wurtzite AlN with Zn on 8.33% of the cation sites and Zr on 8.33% of the cation sites, (0001) film at +3% biaxial strain, one quasi-random Al40Zn4Zr4N48 cell / r²SCAN+rVV10 (remark: this method missed its lab check) / electromechanical coupling kt² 19.1 %
Ca/Zr co-substituted wurtzite AlN with cation-site fractions of 8.33% Ca and 8.33% Zr, (0001) film at +2% biaxial strain, one quasi-random Al40Ca4Zr4N48 cell / PBEsol (remark: the same calculation in r2SCAN+rVV10 missed its lab check) / electromechanical coupling kt² 18.7 %